DFT results

Formula, Symmetry, Theory, Calculated minimum vertical band gap [eV]
monoclinic CaO6I2, #15, HSE06, 4.783